Calculated properties

When Al on Si's site next to Hf on Si's site in beta-Si3N4 (P63/m) (charge 0, spin 1/2, about Cs symmetry, nucleus: Hf with 5 N at 1.97 to 2.78 Å, part of the defect, 2.02 Å from the atom with the most spin) is calculated with r2SCAN on HSE06 geometries (remark: the isotropic part lacks core polarization), the isotropic ¹⁷⁷Hf hyperfine coupling a is -24.8 MHz and the axial ¹⁷⁷Hf hyperfine coupling b (A∥ = a + 2b) is 4.88 MHz. We ran r2SCAN on HSE06 geometries on the F_{O}-Si_{Hf} complex in hafnon (HfSiO4) (charge +2, spin 1/2, about C1 symmetry, nucleus: Hf with 8 O at 2.05 to 2.56 Å, 2.15 Å from the atom with the most spin) (remark: the isotropic part lacks core polarization) and found that its isotropic ¹⁷⁷Hf hyperfine coupling a is -14.6 MHz and its axial ¹⁷⁷Hf hyperfine coupling b (A∥ = a + 2b) is 0.42 MHz.